First-principles data

Within DFT (r2SCAN), CaPt5Sn2 [Immm] is found to have an interband ε2 at 0.5 eV of 57, an interband ε2 at 0.75 eV of 56, an interband ε2 at 1 eV of 38, an interband ε2 at 1.25 eV of 28, an interband ε2 at 1.5 eV of 25 and an interband ε2 at 2 eV of 25. Ba4N2F [R-3m] was studied in r2SCAN+rVV10, where its interband ε2 at 3 eV equals 5.8 and its interband ε2 at 5 eV equals 3.2. Within DFT (r2SCAN), RuPtGa2 [P4/mmm] is found to have an interband ε2 at 3 eV of 15 and an interband ε2 at 5 eV of 9.1. Ag4Au3In2 [P-1] was studied in DFT (r2SCAN), where its interband ε2 at 3 eV equals 5.3 and its interband ε2 at 5 eV equals 3.7.